DFT results

monoclinic ZrO2(-111) hydroxylated to 4.5 bridged OH groups/nm², C atom (in C9H17N2Zr; bonded to H, 2 C and Zr; one of 5 alike) of the adsorbed product of the step O-H* + ZrCp(NMe2)3 → O-Zr(C5H5)(NMe2)2* + HNMe2, adsorbed at a surface density of 0.75 × 10¹⁴ per cm²
functional: HSE06 ΔSCF on r2SCAN+rVV10 geometries
remark: not checked against measurements; the product may have lower forms
core-level C 1s binding-energy shift (relative to C bonded to H, 2 C and Zr in gaseous ZrCp(NMe2)3): -0.64 eV